Calculated properties

Task: estimate the r2SCAN meta-GGA result for 2H-germanium (300 K).
Answer: median MFP of heat-carrying phonons 210 nm, median speed of heat-carrying phonons 2.8 km s⁻¹ and median relaxation time τ of the heat carriers 82 ps

Q: What does r2SCAN+rVV10 give for Ba2NiZrS5 [Cmc2_1, no. 36]?
A: The max. phonon frequency is 350 cm-1, the zone-center wavenumber ν_LO of the highest longitudinal mode is 350 cm-1, the first moment of the normalized phonon density of states is 180 cm-1, the θ_D (from mean phonon frequency) is 345 K, the maximum phonon gap is 0 cm-1 and the vibrational energy at 0 K is 33.5 meV/atom.

Q: What does PBEsol with spin–orbit coupling give for WRu3 [P6_3/mmc, no. 194]?
A: The ρ_a(300 K) is 34 micro-ohm cm and the ρ_c(300 K) is 17 micro-ohm cm.

Task: estimate the r2SCAN with spin–orbit coupling result for holes in Ba2YTaO6 [Fm-3m].
Answer: absolute Seebeck coefficient S(T = 300 K) at doping level N = 1e+18 cm⁻³ 750 μV/K, absolute Seebeck coefficient S(T = 300 K) at doping level N = 1e+19 cm⁻³ 552 μV/K, absolute Seebeck coefficient S(T = 300 K) at doping level N = 1e+20 cm⁻³ 355 μV/K and absolute Seebeck coefficient S(T = 300 K) at doping level N = 1e+21 cm⁻³ 168 μV/K